LAK on r2SCAN geometries predicts that an O atom (bonded to 2 In and 1 Ga; 3.90 Å from the defect) (the lower in coupling of 2 such) at interstitial H (charge -1; as H on metal; nearest metals Ga at 1.5 Å, In at 3.0 Å, Ga at 3.2 Å, Ga at 3.4 Å and Ga at 3.5 Å) in low-density a-InGaZnO₄ (ρ = 4.75 g/cm³) (remark: such values missed their lab check; a learned potential made the glass; usually not the lowest form at this charge) has a NQCC C_Q for ¹⁷O of -3.70 MHz.